Relaxed structures from a DFT study of these cases:
- H2O adsorbed on a full inhibitor layer of 1-hexyne (bound by BuCCH → C6H9* + ½ H2; 5.4 per nm²) on bare W(110)
- the reaction C6H9* + H2O → BuCCH + OH* at a full inhibitor layer of 1-hexyne (bound by BuCCH → C6H9* + ½ H2; 5.4 per nm²) on bare W(110)

They can include metastable forms and reference structures, such as a clean host or a free molecule. Learned potentials proposed many of the starting structures, and made any amorphous part.

A slab (C48H74OW84), relaxed in r2SCAN+rVV10 with the first 42 atoms held:
207
Lattice="12.9382 0 0 -5.9863 11.47 0 0 0 30" pbc="T T F"
W 3.862 0.273 6
W 11.586 0.819 6
W 6.373 1.365 6
W 1.159 1.912 6
W 8.883 2.458 6
W 3.669 3.004 6
W -1.545 3.55 6
W 6.179 4.096 6
W 0.965 4.643 6
W 8.69 5.189 6
W 3.476 5.735 6
W -1.738 6.281 6
W 5.986 6.827 6
W 0.772 7.374 6
W 8.497 7.92 6
W 3.283 8.466 6
W -1.931 9.012 6
W 5.793 9.558 6
W 0.579 10.104 6
W -4.635 10.651 6
W 3.09 11.197 6
W 0 0 8.235
W 7.724 0.546 8.235
W 2.51 1.092 8.235
W 10.235 1.639 8.235
W 5.021 2.185 8.235
W -0.193 2.731 8.235
W 7.531 3.277 8.235
W 2.317 3.823 8.235
W 10.042 4.37 8.235
W 4.828 4.916 8.235
W -0.386 5.462 8.235
W 7.338 6.008 8.235
W 2.124 6.554 8.235
W -3.09 7.101 8.235
W 4.635 7.647 8.235
W -0.579 8.193 8.235
W 7.145 8.739 8.235
W 1.931 9.285 8.235
W -3.283 9.832 8.235
W 4.441 10.378 8.235
W -0.772 10.924 8.235
W 11.593 0.814 10.438
W 1.142 1.914 10.444
W -1.56 3.554 10.447
W 0.974 4.634 10.449
W 3.467 5.747 10.445
W 5.998 6.812 10.444
W 3.304 8.46 10.436
W 5.79 9.563 10.436
W 0.576 10.098 10.45
W 3.853 0.275 10.463
W 6.368 1.364 10.533
W 8.887 2.453 10.48
W 3.65 2.994 10.498
W 6.169 4.096 10.477
W 8.689 5.189 10.55
W -1.728 6.273 10.477
W 0.784 7.375 10.497
W 8.489 7.925 10.471
W -1.93 9.01 10.539
W -4.625 10.663 10.505
W 3.083 11.184 10.48
W 10.229 1.599 12.645
W -0.186 2.737 12.581
W 2.282 3.884 12.626
W 4.793 4.883 12.649
W 2.161 6.548 12.643
W 4.632 7.649 12.585
W 4.504 10.391 12.645
W 7.721 0.481 12.729
W 2.525 1.108 12.744
W 4.973 2.157 12.743
W 10.093 4.266 12.745
W -0.364 5.469 12.665
W 7.223 5.993 12.735
W 7.124 8.735 12.651
W 1.936 9.271 12.678
W 6.919 11.467 12.676
W 7.523 3.275 12.806
W -3.099 7.074 12.794
W -0.571 8.115 12.754
W -3.359 9.791 12.76
W -0.772 10.914 12.756
C 0.677 1.33 14.013
C 8.559 1.769 13.985
C 5.718 3.505 14.015
C -2.052 5.574 13.997
C 8.022 7.308 13.965
C 3.745 9.071 13.959
C 0.223 9.414 14.013
C -2.555 11.072 14.027
C 1.394 2.527 14.163
C 3.059 7.869 14.217
C 4.136 0.768 14.325
C 9.289 2.923 14.301
C 6.382 4.707 14.316
C -1.368 6.754 14.313
C -4.224 8.479 14.305
C 0.96 10.567 14.294
H 2.15 4.286 15.136
H 11.853 0.62 15.362
C 1.779 3.28 15.415
H 4.775 11.047 15.449
H 2.967 6.267 15.638
C 2.793 7.349 15.621
C 9.625 3.292 15.739
C 6.573 5.205 15.75
C 1.378 10.944 15.708
H 7.247 0.549 15.84
C 4.409 1.204 15.757
H 4.393 2.292 15.791
H 6.413 6.287 15.751
C -1.15 7.197 15.755
H 1.727 7.483 15.831
H -1.36 8.266 15.818
C -4.13 8.825 15.787
H 2.462 10.784 15.767
O 11.049 0.405 15.861
H 2.617 2.789 15.905
H 10.695 3.097 15.865
H -0.227 3.886 15.913
H 9.506 4.37 15.859
H 6.696 9.272 15.889
H -5.21 10.686 15.91
H 5.44 0.943 16.005
H 7.624 5.067 16.025
H -0.08 7.102 15.966
H -3.194 9.344 15.994
H 8.811 7.886 16.349
C 7.64 9.664 16.292
C 0.641 3.442 16.415
H 2.429 0.774 16.529
H -2.986 6.377 16.537
H 4.63 4.732 16.569
H 4.672 7.835 16.57
H 9.065 1.486 16.746
H 0.33 2.443 16.749
H 7.789 2.706 16.715
C 3.601 8.005 16.737
H 3.458 9.091 16.704
H -0.404 10.275 16.72
C 3.477 0.636 16.823
C 8.869 2.555 16.832
H 5.835 3.482 16.83
C 5.689 4.567 16.814
C -1.934 6.456 16.829
H 0.913 9.131 16.787
C 0.682 10.199 16.836
H -1.575 5.427 16.923
H -2.367 11.024 16.917
H 1.078 5.351 17.303
C 1.074 4.297 17.604
C 7.597 9.656 17.817
H 2.115 4.055 17.853
H 3.619 2.399 18.029
H -2.048 8.249 17.997
H 12.732 0.16 18.098
H 3.361 6.385 18.12
C 3.185 7.465 18.1
H 5.557 10.352 18.056
H 6.887 0.371 18.192
C 3.743 1.319 18.16
C 9.324 3.056 18.197
H 9.201 4.145 18.235
C 6.007 5.148 18.189
H 5.852 6.232 18.159
C -1.823 7.188 18.163
H 2.101 7.592 18.214
H 7.403 8.63 18.157
H -4.346 9.913 18.201
C 1.101 10.764 18.185
H 10.4 2.869 18.291
H 2.189 10.67 18.289
H 4.797 1.175 18.429
H 7.075 5.003 18.391
C 6.56 10.599 18.407
H -0.781 7.156 18.505
H -0.833 4.342 18.639
C 0.213 4.109 18.843
H 9.152 6.679 18.92
H 1.797 0.967 19.045
H 0.255 3.073 19.192
H 4.122 4.659 19.16
C -2.744 6.651 19.249
H 4.982 8.036 19.18
C 2.852 0.841 19.295
H 7.514 2.552 19.282
C 5.197 4.541 19.325
C 3.897 8.128 19.27
H 3.667 9.195 19.318
H -0.681 10.195 19.278
H 8.794 1.346 19.419
C 8.596 2.418 19.371
H 5.393 3.471 19.421
H 0.643 9.04 19.423
C 0.406 10.105 19.367
H -2.506 5.617 19.506
H 6.564 10.559 19.499
H -2.972 11.251 19.509
H 0.544 4.752 19.661
H 3.049 1.398 20.214
H -2.668 7.246 20.162
H 3.601 7.679 20.221
H 8.907 2.859 20.321
H 5.439 5.012 20.28
H 0.702 10.563 20.312

A slab (C48H74OW84), relaxed in r2SCAN+rVV10 with the first 42 atoms held:
207
Lattice="12.9382 0 0 -5.9863 11.47 0 0 0 30" pbc="T T F"
W 3.862 0.273 6
W 11.586 0.819 6
W 6.373 1.365 6
W 1.159 1.912 6
W 8.883 2.458 6
W 3.669 3.004 6
W -1.545 3.55 6
W 6.179 4.096 6
W 0.965 4.643 6
W 8.69 5.189 6
W 3.476 5.735 6
W -1.738 6.281 6
W 5.986 6.827 6
W 0.772 7.374 6
W 8.497 7.92 6
W 3.283 8.466 6
W -1.931 9.012 6
W 5.793 9.558 6
W 0.579 10.104 6
W -4.635 10.651 6
W 3.09 11.197 6
W 0 0 8.235
W 7.724 0.546 8.235
W 2.51 1.092 8.235
W 10.235 1.639 8.235
W 5.021 2.185 8.235
W -0.193 2.731 8.235
W 7.531 3.277 8.235
W 2.317 3.823 8.235
W 10.042 4.37 8.235
W 4.828 4.916 8.235
W -0.386 5.462 8.235
W 7.338 6.008 8.235
W 2.124 6.554 8.235
W -3.09 7.101 8.235
W 4.635 7.647 8.235
W -0.579 8.193 8.235
W 7.145 8.739 8.235
W 1.931 9.285 8.235
W -3.283 9.832 8.235
W 4.441 10.378 8.235
W -0.772 10.924 8.235
W 11.59 0.811 10.435
W 1.142 1.914 10.439
W -1.558 3.559 10.441
W 0.972 4.633 10.447
W 3.469 5.744 10.441
W 5.997 6.814 10.442
W 3.306 8.465 10.446
W 5.779 9.567 10.446
W 3.855 0.274 10.462
W 6.37 1.362 10.532
W 8.886 2.451 10.473
W 3.65 2.993 10.495
W 6.172 4.093 10.478
W 8.689 5.189 10.544
W -1.726 6.275 10.476
W 0.784 7.374 10.495
W 8.49 7.925 10.465
W -1.929 9.01 10.539
W 0.58 10.096 10.455
W -4.621 10.659 10.496
W 3.091 11.173 10.507
W 10.212 1.629 12.607
W -0.19 2.737 12.581
W 2.279 3.876 12.623
W 4.792 4.879 12.641
W 2.151 6.531 12.637
W 4.627 7.662 12.586
W 7.129 8.728 12.639
W 6.939 11.468 12.63
W 7.709 0.474 12.737
W 2.531 1.104 12.74
W 4.973 2.151 12.744
W 10.085 4.282 12.733
W -0.372 5.466 12.668
W 7.223 5.991 12.724
W 1.949 9.259 12.69
W 7.521 3.276 12.81
W -3.1 7.081 12.792
W -0.568 8.117 12.755
W -3.36 9.786 12.757
W 4.511 10.411 12.766
W -0.781 10.911 12.757
C 0.662 1.315 14.011
C 8.56 1.767 13.981
C 5.714 3.505 14.013
C -2.059 5.583 14.002
C 8.02 7.304 13.958
C 3.701 8.98 13.965
C 0.223 9.414 14.02
C -2.558 11.073 14.026
C 1.392 2.509 14.157
C 3.024 7.773 14.224
C 4.141 0.767 14.325
C 9.309 2.91 14.29
C 6.393 4.702 14.304
C -1.375 6.766 14.32
C -4.225 8.475 14.3
C 0.958 10.566 14.301
H 11.769 0.256 15.041
O 4.908 11.287 15.014
H 2.104 4.288 15.121
C 1.819 3.254 15.4
H 5.012 10.434 15.464
H 3.099 6.163 15.631
C 2.837 7.228 15.635
H 10.806 3.195 15.748
C 9.713 3.261 15.716
C 6.619 5.191 15.734
H -5.298 10.638 15.741
H 2.492 10.78 15.733
C 1.407 10.936 15.708
C 4.434 1.173 15.761
H 4.445 2.261 15.822
H 2.722 2.808 15.813
H 6.352 6.253 15.77
C -1.164 7.208 15.769
C -4.169 8.822 15.783
H 6.657 9.176 15.798
H 7.277 0.541 15.851
H 9.49 4.312 15.899
H 7.694 5.159 15.942
H -0.085 7.247 15.94
H 1.772 7.271 15.886
H -1.504 8.24 15.866
H 5.459 0.882 15.994
H -3.257 9.371 16.01
H -0.172 3.718 16.068
C 7.563 9.649 16.209
H 8.781 7.888 16.355
H 2.453 0.774 16.544
C 0.761 3.33 16.49
H 4.706 7.849 16.515
H 9.345 1.352 16.648
H 4.788 4.554 16.684
H -1.414 5.299 16.708
H -2.878 6.252 16.672
C 3.632 7.929 16.732
H 3.393 8.999 16.727
C 3.501 0.593 16.817
H 0.547 2.309 16.835
C 9.143 2.41 16.841
H 6.082 3.373 16.771
C 5.872 4.447 16.832
C -1.795 6.317 16.831
H 0.96 9.113 16.78
H -0.329 10.293 16.824
H 8.052 2.521 16.887
C 0.761 10.187 16.863
H -2.373 10.975 16.858
H 1.155 5.255 17.355
H 12.485 0.279 17.71
C 1.231 4.202 17.65
C 7.431 9.788 17.719
H 2.299 4.019 17.822
H 5.346 10.414 17.769
H -1.979 8.908 18.019
H 3.697 2.288 18.114
H 10.85 2.639 18.108
H 3.595 6.273 18.095
C 3.333 7.337 18.104
H -4.554 10.131 18.131
C 6.324 10.752 18.127
H 7.121 0.333 18.222
C 3.807 1.2 18.181
C 9.771 2.824 18.168
C 6.27 4.973 18.206
H 6.095 6.055 18.238
H 7.247 8.8 18.159
H 2.384 10.587 18.201
C 1.295 10.719 18.186
H 9.659 3.909 18.296
H 7.352 4.84 18.331
C -1.513 6.79 18.257
H 2.25 7.376 18.278
H 4.863 1.023 18.417
H -0.431 6.929 18.38
H -3.327 7.924 18.591
C -2.245 8.063 18.659
H -0.599 4.137 18.813
C 0.47 3.964 18.945
H -1.794 5.995 18.954
H 1.875 0.826 19.092
H 5.138 8.032 19.091
C 4.055 8.037 19.245
H 6.253 10.852 19.213
C 2.935 0.667 19.308
H 9.353 1.027 19.307
H 0.598 2.932 19.285
H 4.458 4.437 19.277
H 3.743 9.081 19.33
C 9.202 2.106 19.383
H 5.73 3.222 19.366
C 5.54 4.298 19.358
H 0.808 8.987 19.401
C 0.678 10.072 19.416
H 8.127 2.284 19.478
H -0.395 10.272 19.463
H -2.9 11.064 19.451
H 0.818 4.625 19.741
H -2.008 8.344 19.687
H 3.854 7.552 20.202
H 3.161 1.164 20.254
H 9.679 2.446 20.305
H 5.855 4.701 20.323
H 1.129 10.451 20.335

A slab (C48H72W84), relaxed in r2SCAN+rVV10 with the first 42 atoms held:
204
Lattice="12.9382 0 0 -5.9863 11.47 0 0 0 30" pbc="T T F"
W 3.862 0.273 6
W 11.586 0.819 6
W 6.373 1.365 6
W 1.159 1.912 6
W 8.883 2.458 6
W 3.669 3.004 6
W -1.545 3.55 6
W 6.179 4.096 6
W 0.965 4.643 6
W 8.69 5.189 6
W 3.476 5.735 6
W -1.738 6.281 6
W 5.986 6.827 6
W 0.772 7.374 6
W 8.497 7.92 6
W 3.283 8.466 6
W -1.931 9.012 6
W 5.793 9.558 6
W 0.579 10.104 6
W -4.635 10.651 6
W 3.09 11.197 6
W 0 0 8.235
W 7.724 0.546 8.235
W 2.51 1.092 8.235
W 10.235 1.639 8.235
W 5.021 2.185 8.235
W -0.193 2.731 8.235
W 7.531 3.277 8.235
W 2.317 3.823 8.235
W 10.042 4.37 8.235
W 4.828 4.916 8.235
W -0.386 5.462 8.235
W 7.338 6.008 8.235
W 2.124 6.554 8.235
W -3.09 7.101 8.235
W 4.635 7.647 8.235
W -0.579 8.193 8.235
W 7.145 8.739 8.235
W 1.931 9.285 8.235
W -3.283 9.832 8.235
W 4.441 10.378 8.235
W -0.772 10.924 8.235
W 11.594 0.812 10.44
W 1.142 1.914 10.445
W -1.56 3.555 10.445
W 0.973 4.635 10.448
W 3.468 5.747 10.444
W 5.998 6.811 10.443
W 3.303 8.46 10.435
W 5.787 9.565 10.437
W 0.576 10.099 10.45
W 3.852 0.275 10.463
W 6.369 1.364 10.532
W 8.886 2.454 10.476
W 3.65 2.994 10.498
W 6.17 4.094 10.479
W 8.691 5.189 10.549
W -1.728 6.275 10.477
W 0.784 7.376 10.495
W 8.49 7.927 10.468
W -1.931 9.011 10.539
W -4.627 10.663 10.508
W 3.084 11.183 10.483
W 10.227 1.597 12.635
W -0.185 2.74 12.58
W 2.286 3.887 12.626
W 4.797 4.882 12.65
W 2.159 6.546 12.64
W 4.632 7.649 12.583
W 7.121 8.733 12.64
W 12.9 0.003 12.69
W 7.72 0.48 12.731
W 2.522 1.106 12.746
W 4.975 2.157 12.743
W 10.093 4.268 12.744
W -0.366 5.471 12.667
W 7.223 5.992 12.731
W 1.938 9.271 12.677
W 4.505 10.392 12.662
W 7.534 3.267 12.806
W -3.101 7.078 12.795
W -0.568 8.116 12.75
W -3.36 9.788 12.763
W -0.771 10.912 12.758
C 0.682 1.345 14.007
C 8.573 1.763 13.991
C 5.723 3.501 14.014
C -2.053 5.578 13.998
C 8.019 7.309 13.961
C 3.738 9.058 13.953
C 0.225 9.416 14.012
C -2.556 11.071 14.026
C 1.396 2.54 14.159
C 3.053 7.856 14.213
C 4.135 0.769 14.322
C 9.319 2.912 14.301
C 6.397 4.698 14.311
C -1.379 6.767 14.309
C -4.246 8.488 14.308
C 0.962 10.568 14.294
H 2.224 4.284 15.1
C 1.799 3.304 15.398
H 2.996 6.252 15.633
C 2.808 7.332 15.62
H 6.595 9.418 15.621
H -5.257 10.785 15.645
C 9.703 3.257 15.734
C 6.614 5.182 15.745
C -1.196 7.234 15.748
C 1.383 10.936 15.71
H 7.255 0.542 15.848
C 4.401 1.198 15.758
H 4.394 2.287 15.796
H 10.791 3.145 15.799
H 6.425 6.259 15.768
H 1.744 7.454 15.848
H -1.391 8.308 15.785
C -4.261 8.882 15.784
H 2.465 10.766 15.763
H 2.607 2.786 15.911
H -0.174 4.036 15.859
H 9.515 4.317 15.904
H 5.426 0.925 16.016
H 7.676 5.068 15.988
H -0.136 7.123 15.999
H -3.321 9.361 16.061
C 7.506 9.805 16.1
C 0.66 3.549 16.38
H 8.571 7.971 16.383
H 2.407 0.775 16.493
H -3.079 6.471 16.463
H 4.702 7.845 16.52
H 4.709 4.652 16.613
H 9.284 1.373 16.7
H 0.289 2.574 16.722
C 3.633 8 16.716
H 3.475 9.083 16.677
H -0.406 10.271 16.716
C 3.449 0.632 16.807
C 9.056 2.435 16.838
H 7.964 2.532 16.787
H 5.946 3.421 16.809
C 5.778 4.503 16.823
C -2.038 6.524 16.798
H 0.906 9.12 16.777
C 0.681 10.189 16.833
H -1.706 5.487 16.91
H -2.402 11.019 16.896
H 1.179 5.444 17.255
H 5.221 10.681 17.388
H 12.413 0.489 17.471
C 1.124 4.395 17.565
C 7.255 9.961 17.593
H 2.15 4.107 17.826
C 6.156 10.978 17.873
H 3.61 2.387 18.025
H -2.185 8.317 17.963
H 6.985 8.987 18.021
H 3.465 6.392 18.129
C -1.96 7.257 18.133
C 3.268 7.469 18.096
H -4.756 10.265 18.091
H 6.893 0.348 18.207
C 3.692 1.302 18.153
H 10.641 2.746 18.247
C 9.557 2.905 18.199
C 6.125 5.061 18.199
H 5.974 6.147 18.19
H 2.186 7.58 18.244
C 1.099 10.739 18.189
H 9.408 3.988 18.269
H 2.185 10.633 18.295
H 7.196 4.908 18.379
H 4.729 1.12 18.461
H -0.927 7.226 18.501
H -0.785 4.549 18.591
C 0.246 4.263 18.801
H 8.998 6.729 18.835
H 5.962 11.09 18.943
H 1.702 1.027 18.965
H 5.09 8.067 19.116
H 0.235 3.23 19.161
H 4.254 4.575 19.192
C -2.906 6.711 19.193
C 4.007 8.165 19.23
C 2.742 0.851 19.252
C 5.329 4.439 19.337
H 3.779 9.233 19.25
H -0.69 10.174 19.274
H 9.075 1.147 19.376
C 8.889 2.223 19.383
H 7.806 2.372 19.36
H 5.514 3.364 19.405
H 0.622 9.004 19.401
C 0.395 10.073 19.362
H -2.664 5.678 19.454
H -3.136 11.253 19.458
H 0.608 4.896 19.614
H -2.861 7.302 20.11
H 2.928 1.389 20.184
H 3.735 7.746 20.201
H 9.259 2.621 20.33
H 5.593 4.885 20.298
H 0.698 10.514 20.314

A slab (C42H64OW84), relaxed in r2SCAN+rVV10 with the first 42 atoms held:
191
Lattice="12.9382 0 0 -5.9863 11.47 0 0 0 30" pbc="T T F"
W 3.862 0.273 6
W 11.586 0.819 6
W 6.373 1.365 6
W 1.159 1.912 6
W 8.883 2.458 6
W 3.669 3.004 6
W -1.545 3.55 6
W 6.179 4.096 6
W 0.965 4.643 6
W 8.69 5.189 6
W 3.476 5.735 6
W -1.738 6.281 6
W 5.986 6.827 6
W 0.772 7.374 6
W 8.497 7.92 6
W 3.283 8.466 6
W -1.931 9.012 6
W 5.793 9.558 6
W 0.579 10.104 6
W -4.635 10.651 6
W 3.09 11.197 6
W 0 0 8.235
W 7.724 0.546 8.235
W 2.51 1.092 8.235
W 10.235 1.639 8.235
W 5.021 2.185 8.235
W -0.193 2.731 8.235
W 7.531 3.277 8.235
W 2.317 3.823 8.235
W 10.042 4.37 8.235
W 4.828 4.916 8.235
W -0.386 5.462 8.235
W 7.338 6.008 8.235
W 2.124 6.554 8.235
W -3.09 7.101 8.235
W 4.635 7.647 8.235
W -0.579 8.193 8.235
W 7.145 8.739 8.235
W 1.931 9.285 8.235
W -3.283 9.832 8.235
W 4.441 10.378 8.235
W -0.772 10.924 8.235
W 11.6 0.803 10.447
W 1.145 1.918 10.426
W 0.984 4.644 10.439
W 3.469 5.752 10.448
W 5.995 6.811 10.445
W 3.297 8.462 10.443
W 5.779 9.569 10.438
W 3.845 0.281 10.467
W 6.367 1.367 10.54
W 8.889 2.454 10.475
W 3.659 3.003 10.471
W -1.54 3.547 10.47
W 6.171 4.098 10.473
W 8.695 5.184 10.547
W -1.728 6.276 10.476
W 0.783 7.377 10.505
W 8.491 7.925 10.469
W -1.933 9.012 10.542
W 0.567 10.107 10.465
W -4.632 10.653 10.472
W 3.088 11.191 10.515
W -0.009 0.071 12.609
W -0.128 2.766 12.552
W 2.309 3.861 12.577
W 4.634 7.67 12.597
W 7.13 8.741 12.609
W 7.718 0.483 12.743
W 2.456 1.1 12.652
W 10.28 1.65 12.675
W 4.942 2.172 12.743
W 10.087 4.271 12.748
W 4.791 4.885 12.656
W -0.358 5.448 12.686
W 7.224 6.003 12.72
W 2.171 6.528 12.659
W 1.94 9.268 12.693
W 4.505 10.364 12.679
W 7.547 3.256 12.795
W -3.097 7.076 12.792
W -0.572 8.108 12.756
W -3.37 9.819 12.769
W -0.79 10.911 12.781
C 8.018 7.329 13.945
C 8.554 1.763 14.009
C 5.738 3.492 13.996
C -2.06 5.586 13.999
C 3.713 9.027 13.968
C 0.212 9.418 14.008
C -2.609 11.151 14.015
O 11.323 0.209 14.134
C 3.009 7.834 14.221
C 4.024 0.889 14.297
C 9.316 2.897 14.32
C 6.417 4.69 14.283
C -1.377 6.767 14.316
C -4.239 8.508 14.29
C 0.915 10.591 14.302
H 5.241 11.445 15.069
H 6.581 9.383 15.549
H -5.289 10.781 15.509
H 4.116 2.533 15.641
H 2.538 6.28 15.643
C 2.67 7.37 15.628
C 4.134 1.446 15.715
C 9.761 3.223 15.743
H 10.858 3.185 15.746
C 6.685 5.155 15.714
C 1.202 11.002 15.741
H 7.132 0.62 15.809
H 6.468 6.226 15.767
C -1.195 7.227 15.757
H -1.461 8.284 15.811
C -4.269 8.917 15.764
H 7.76 5.072 15.9
H 1.695 7.801 15.877
H 2.254 10.755 15.942
H 9.521 4.263 15.968
H -0.127 7.181 15.985
H -3.346 9.429 16.045
C 7.471 9.827 16.022
H 5.117 1.193 16.124
H 2.058 1.189 16.227
H 8.576 8.016 16.383
H -3.015 6.36 16.529
H 4.664 7.391 16.467
H -0.743 10.474 16.509
H 9.444 1.272 16.613
H 3.775 8.893 16.643
C 3.041 1.011 16.684
H 6.066 3.344 16.716
H 4.847 4.605 16.697
C 3.671 7.801 16.693
C 9.22 2.321 16.842
C 5.924 4.426 16.812
C -1.961 6.451 16.819
C 0.309 10.373 16.803
H 8.126 2.394 16.879
H -1.573 5.429 16.892
H 0.497 9.297 16.874
H -2.883 11.404 16.88
H 12.271 0.56 17.177
H 5.116 10.696 17.233
C 7.18 10.08 17.492
C 6.045 11.081 17.669
H 3.083 2.866 17.75
C 3.161 1.798 17.984
H 6.924 9.135 17.985
H -4.857 10.455 17.986
H 6.385 0.641 18.06
C 3.233 7.39 18.093
H -2.232 8.177 18.06
H 10.899 2.597 18.154
C 9.807 2.696 18.197
C 6.393 4.893 18.185
H 6.287 5.983 18.245
H 3.247 6.297 18.171
C -1.858 7.152 18.168
H 2.187 7.691 18.24
C 0.532 11.026 18.161
H 7.467 4.691 18.275
H 4.166 1.656 18.395
H 9.61 3.756 18.386
H -0.8 7.247 18.439
H 1.577 10.885 18.461
H 1.111 1.558 18.655
H 5.843 11.298 18.72
C 2.127 1.433 19.039
H 9.267 6.334 19.028
H -1.441 10.63 18.963
H 5.142 7.73 19.07
H 9.463 0.8 19.19
C 4.091 8.005 19.19
H 4.034 9.097 19.16
C -0.393 10.498 19.248
C 9.256 1.862 19.344
H 5.79 3.153 19.328
C 5.654 4.238 19.342
H 4.579 4.432 19.286
C -2.614 6.448 19.285
H 2.235 0.394 19.359
H 8.172 1.976 19.424
H -0.232 9.431 19.418
H -2.208 5.451 19.467
H 2.228 2.062 19.926
H -2.557 7.007 20.221
H 3.774 7.68 20.182
H -0.237 11.016 20.196
H 9.695 2.153 20.3
H 6.012 4.606 20.305

A slab (C48H72W84), relaxed in r2SCAN+rVV10 with the first 42 atoms held:
204
Lattice="12.9382 0 0 -5.9863 11.47 0 0 0 30" pbc="T T F"
W 3.862 0.273 6
W 11.586 0.819 6
W 6.373 1.365 6
W 1.159 1.912 6
W 8.883 2.458 6
W 3.669 3.004 6
W -1.545 3.55 6
W 6.179 4.096 6
W 0.965 4.643 6
W 8.69 5.189 6
W 3.476 5.735 6
W -1.738 6.281 6
W 5.986 6.827 6
W 0.772 7.374 6
W 8.497 7.92 6
W 3.283 8.466 6
W -1.931 9.012 6
W 5.793 9.558 6
W 0.579 10.104 6
W -4.635 10.651 6
W 3.09 11.197 6
W 0 0 8.235
W 7.724 0.546 8.235
W 2.51 1.092 8.235
W 10.235 1.639 8.235
W 5.021 2.185 8.235
W -0.193 2.731 8.235
W 7.531 3.277 8.235
W 2.317 3.823 8.235
W 10.042 4.37 8.235
W 4.828 4.916 8.235
W -0.386 5.462 8.235
W 7.338 6.008 8.235
W 2.124 6.554 8.235
W -3.09 7.101 8.235
W 4.635 7.647 8.235
W -0.579 8.193 8.235
W 7.145 8.739 8.235
W 1.931 9.285 8.235
W -3.283 9.832 8.235
W 4.441 10.378 8.235
W -0.772 10.924 8.235
W 11.594 0.812 10.44
W 1.143 1.914 10.445
W -1.56 3.554 10.446
W 0.973 4.635 10.449
W 3.468 5.747 10.444
W 5.999 6.812 10.441
W 3.303 8.46 10.435
W 5.787 9.566 10.437
W 3.853 0.275 10.463
W 6.369 1.363 10.533
W 8.886 2.453 10.476
W 3.65 2.994 10.497
W 6.17 4.094 10.48
W 8.691 5.188 10.548
W -1.727 6.274 10.477
W 0.784 7.375 10.495
W 8.49 7.927 10.467
W -1.93 9.011 10.539
W 0.577 10.098 10.451
W -4.626 10.664 10.508
W 3.084 11.183 10.483
W 10.226 1.597 12.636
W -0.185 2.74 12.58
W 2.286 3.888 12.626
W 4.797 4.882 12.647
W 2.159 6.546 12.64
W 4.633 7.649 12.582
W 7.122 8.734 12.641
W 12.9 0.003 12.692
W 7.721 0.479 12.732
W 2.523 1.107 12.745
W 4.975 2.157 12.744
W 10.09 4.267 12.745
W -0.368 5.47 12.668
W 7.224 5.993 12.727
W 1.939 9.27 12.679
W 4.505 10.391 12.663
W 7.535 3.267 12.807
W -3.1 7.078 12.793
W -0.568 8.115 12.751
W -3.359 9.789 12.761
W -0.771 10.912 12.757
C 0.681 1.344 14.009
C 8.571 1.765 13.992
C 5.722 3.503 14.013
C -2.055 5.577 13.999
C 8.019 7.308 13.96
C 3.74 9.056 13.955
C 0.225 9.415 14.011
C -2.556 11.071 14.025
C 1.398 2.538 14.157
C 3.06 7.852 14.216
C 4.135 0.769 14.323
C 9.323 2.91 14.305
C 6.4 4.7 14.304
C -1.378 6.765 14.309
C -4.242 8.486 14.305
C 0.963 10.567 14.296
H 2.227 4.291 15.08
C 1.817 3.306 15.388
H 3.045 6.243 15.63
C 2.831 7.319 15.624
H 6.598 9.382 15.643
H -5.276 10.766 15.64
C 9.718 3.247 15.737
C 6.615 5.195 15.734
C -1.199 7.229 15.749
C 1.385 10.928 15.713
C 4.407 1.192 15.759
H 4.419 2.28 15.803
H 10.813 3.263 15.76
H 6.323 6.25 15.767
H -1.41 8.3 15.791
C -4.247 8.88 15.78
H 2.467 10.753 15.765
H 7.262 0.534 15.856
H 2.641 2.798 15.885
H -0.153 4.019 15.882
H 7.69 5.188 15.943
H 1.765 7.414 15.858
H 5.427 0.901 16.016
H 9.415 4.271 15.96
H -0.137 7.134 15.999
H -3.313 9.376 16.046
C 7.51 9.786 16.106
C 0.696 3.549 16.391
H 8.606 7.969 16.382
H 2.407 0.786 16.492
H -3.071 6.44 16.462
H 4.718 7.884 16.507
H 9.498 1.278 16.592
H 4.796 4.516 16.675
C 3.647 7.998 16.72
H 3.451 9.076 16.701
H -0.406 10.256 16.71
C 3.447 0.636 16.807
C 9.221 2.311 16.829
H 0.346 2.573 16.753
H 6.122 3.368 16.778
C 5.882 4.435 16.831
C -2.03 6.503 16.797
H 0.908 9.107 16.769
C 0.68 10.176 16.831
H 8.125 2.338 16.881
H -1.688 5.469 16.901
H -2.411 11.022 16.9
H 1.211 5.461 17.223
H 5.235 10.636 17.432
H 12.408 0.464 17.482
C 1.176 4.417 17.553
C 7.283 9.95 17.601
H 2.211 4.147 17.794
C 6.174 10.951 17.896
H 3.614 2.392 18.024
H -2.195 8.285 17.976
H 7.037 8.975 18.04
H 10.908 2.631 18.108
H 3.554 6.363 18.11
C -1.96 7.226 18.137
C 3.321 7.434 18.097
H -4.724 10.272 18.079
H 6.886 0.327 18.216
C 3.692 1.306 18.154
C 9.817 2.713 18.173
C 6.257 4.982 18.204
H 6.071 6.063 18.22
C 1.092 10.717 18.191
H 7.337 4.859 18.345
H 2.239 7.507 18.265
H 2.178 10.611 18.302
H 9.604 3.773 18.35
H 4.728 1.121 18.461
H -0.928 7.201 18.506
H -0.709 4.57 18.622
C 0.33 4.298 18.812
H 9.001 6.685 18.833
H 1.701 1.029 18.964
H 6 11.067 18.968
H 5.142 8.073 19.091
H 9.544 0.83 19.212
H 0.338 3.272 19.19
C -2.903 6.66 19.189
C 4.059 8.136 19.228
C 2.742 0.859 19.253
C 9.316 1.889 19.35
H 4.433 4.437 19.251
H 3.799 9.196 19.269
H -0.702 10.143 19.264
H 5.722 3.243 19.384
C 5.516 4.316 19.354
H -2.661 5.623 19.429
H 0.611 8.973 19.387
C 0.384 10.042 19.355
H 8.233 1.983 19.464
H -3.132 11.263 19.466
H 0.706 4.95 19.604
H -2.857 7.234 20.117
H 2.924 1.405 20.182
H 3.819 7.695 20.197
H 9.779 2.211 20.285
H 5.807 4.741 20.316
H 0.682 10.475 20.313
